First-principles data

HfTiCAs (P-3m1, #164) by r²SCAN → mean imaginary part of the interband dielectric function from 800 to 2500 nm 14
La2Zn2Ge3 (Cmcm) by r²SCAN → mean imaginary part of the interband dielectric function from 800 to 2500 nm 43